DD-r2SCANH with spin-orbit coupling predicts that Be2 Cu1 Ga1 Te4 [No. 121] has a computed energy band gap of 1.4 eV.
r2SCAN meta-GGA predicts that MgTi2N3 [Immm] has a computed energy band gap of 0.0 eV.